wurtzite AlP in P63mc, neutral F interstitial, 36-atom cell by r2SCAN → maximum atomic displacement in the host lattice 0.257 Å
TaW in #221, (110) surface, 9.2 Å thick film by r2SCAN → D(E) averaged from about 0.2 eV below to about 0.2 eV above E_F 0.807 states/eV per atom
PbSe in I4/mmm, neutral Se vacancy, under +1% of biaxial strain in the (001) plane, 32-atom cell, Se-rich by SCAN (remark: doubtful: it includes the strain energy of another functional's geometry) → formation energy 2.4 eV
Na3LiH8O4Cl4 in C2/m by HSE06@PBE → computed band gap E_g 6.4 eV
Mg3BrCl5, sheet by PW91 → electron affinity χ 2.4 eV
Mg6P3As in R-3m by PBEsol → cell volume per atom 22 Å^3/atom
GeN₈Si₄Zr in #6 by LDA → electron effective mass m* 0.77 m_0
AlN₂Sc in #123, (110) surface, 4.3 Å thick film by MACE-MPA-0+D3(BJ) (machine-learned potential) → surface energy 1.4 J/m2